DFT results

We ran r²SCAN on Hf3ZrZn2In5 [Pm] and found that its mean bond length at the Zr site for 12-fold coordination is 3.050 Å and its mean bond length at the Hf site for 12-fold coordination is 3.070 Å.